First-principles data

According to r²SCAN+D3(BJ), the Cu3Sn (0001) surface (P63/mmc) (film 4.3 angstroms in thickness) (remark: doubtful: it includes the strain energy of another functional's geometry) has a surface energy γ of 1.42 J/m^2. According to BLYP, the LaAsO3 (001) surface (P21/m) (film 6.1 angstroms in thickness) (remark: doubtful: it includes the strain energy of another functional's geometry) has a surface energy γ of 0.28 J/m^2. At the SevenNet-0 (machine-learned potential) level, the NiAuSn8 (010) surface (C222) (film 11.6 angstroms in thickness) shows a surface energy γ of 0.15 J/m^2. According to r²SCAN, the AgRu (11-20) surface (P-6m2) (film 5.4 angstroms in thickness) (remark: doubtful: it includes the strain energy of another functional's geometry) has a surface energy γ of 1.38 J/m^2. According to GGA-PBE, the TiPdSi2 (010) surface (P21/m) (film 5.3 angstroms in thickness) has a surface energy γ of 1.36 J/m^2. According to PET-OMat-S (machine-learned potential), the MoN (11-20) surface (P63/mmc) (film 5.6 angstroms in thickness) has a surface energy γ of 1.92 J/m^2. According to GGA-PBEsol, the TaC (11-20) surface (P63mc) (film 8.6 angstroms in thickness) (remark: doubtful: it includes the strain energy of another functional's geometry) has a surface energy γ of 2.52 J/m^2. Experiment gives TaC (phase not stated) a mean surface energy of 1.29 J/m² (1373 K). At the optB86b-vdW level, the GeSiCSn (11-20) surface (R3m) (film 5.6 angstroms in thickness) (remark: doubtful: it includes the strain energy of another functional's geometry) shows a surface energy γ of 1.29 J/m^2. According to CHGNet 0.3.0 (machine-learned potential), the (100) surface of low cristobalite (SiO2) (film 7.6 angstroms in thickness) has a surface energy γ of 0.42 J/m^2. Experiment gives SiO2 (amorphous, fused silica) a mean surface energy of 0.3 J/m² (approximate, solid-vapour). According to r²SCAN, the (100) surface of AuTlSe2 (I-4m2) (9.1 Å film) (remark: doubtful: the cells may differ in a second way, such as a distortion that only some of them made, so their differences needn't come from the stated change) has a surface energy γ of 0.01 J/m^2. According to GGA-PBEsol, the TaCu (11-20) surface (R-3m) (film 6.9 angstroms in thickness) has a surface energy γ of 2.21 J/m^2. At the PET-OMAD-S (machine-learned potential) level, the PbSnSTe (11-20) surface (R3m) (film 8.6 angstroms in thickness) shows a surface energy γ of 0.29 J/m^2. At the LDA (VWN) level, the W (111) surface (film 7.3 angstroms in thickness) (remark: doubtful: it includes the strain energy of another functional's geometry) shows a surface energy γ of 4.10 J/m^2. As measured, W (Im-3m) has a mean surface energy of 2.9 J/m² (crystal-vapour). According to GGA-PBE, the HfZrRu2Sb2 (11-20) surface (R3m) (film 6.6 angstroms in thickness) (remark: doubtful: it includes the strain energy of another functional's geometry) has a surface energy γ of 1.48 J/m^2. According to GGA-PBEsol, the NaSb (001) surface (P21/c) (film 11.0 angstroms in thickness) has a surface energy γ of 0.23 J/m^2. At the GGA-PBE level, the (001) surface of Nb3N5 (Cmcm) (15.5 Å film) shows a surface energy γ of 1.36 J/m^2. According to AM05, the CoFe (010) surface (P21/m) (film 7.9 angstroms in thickness) (remark: doubtful: it includes the strain energy of another functional's geometry) has a surface energy γ of 2.88 J/m^2. According to r²SCAN, the (001) surface of B20 NiSi (P213) (9.0 Å film) (remark: doubtful: it includes the strain energy of another functional's geometry) has a surface energy γ of 1.00 J/m^2. According to MACE-MPA-0+D3(BJ) (machine-learned potential), the ordered Sc0.5Ga0.5N (11-20) surface (P3m1) (film 8.5 angstroms in thickness) has a surface energy γ of 1.63 J/m^2. According to PET-OMat-S (machine-learned potential), the marcasite FeTe2 (010) surface (film 15.4 angstroms in thickness) has a surface energy γ of 0.67 J/m^2. At the WC level, the ordered In0.5Ga0.5N (11-20) surface (P3m1) (film 8.4 angstroms in thickness) (remark: doubtful: it includes the strain energy of another functional's geometry) shows a surface energy γ of 1.41 J/m^2. According to GGA-PBEsol, the (11-20) surface of SrPbF4 (R-3m) (4.1 Å film) has a surface energy γ of 0.34 J/m^2. At the GGA-PBEsol level, the 1T-NiTe2 (10-10) surface (P-3m1) (film 6.7 angstroms in thickness) shows a surface energy γ of 0.62 J/m^2. According to GGA-PBE, the GaAl2PAs2 (11-20) surface (P3m1) (film 4.0 angstroms in thickness) (remark: doubtful: it includes the strain energy of another functional's geometry) has a surface energy γ of 0.56 J/m^2. At the r²SCAN level, the GaNbO4 (100) surface (I-4m2) (film 5.7 angstroms in thickness) shows a surface energy γ of 0.90 J/m^2. At the r²SCAN level, the cubic AlP (110) surface (film 3.9 angstroms in thickness) shows a surface energy γ of 0.83 J/m^2. According to PET-OMat-S (machine-learned potential), the (100) surface of MoCoNiCu (I-4m2) (5.4 Å film) has a surface energy γ of 2.43 J/m^2. At the GGA-PBE level, the (110) surface of ScTaGaAl (Pmm2) (7.1 Å film) (remark: doubtful: it includes the strain energy of another functional's geometry) shows a surface energy γ of 1.40 J/m^2. According to PET-MAD-S 1.6 (machine-learned potential), the SnGeSeTe (11-20) surface (R3m) (film 4.2 angstroms in thickness) has a surface energy γ of 0.21 J/m^2. According to GGA-PBE, the MgZnHF3 (110) surface (Cmcm) (film 9.0 angstroms in thickness) (remark: doubtful: it includes the strain energy of another functional's geometry) has a surface energy γ of 0.67 J/m^2. At the GGA-PBE level, the TaAl (10-10) surface (R-3m) (film 4.2 angstroms in thickness) shows a surface energy γ of 1.83 J/m^2. According to PET-OMAD-S (machine-learned potential), the Mo5As4 (110) surface (I4/m) (film 6.8 angstroms in thickness) has a surface energy γ of 1.15 J/m^2.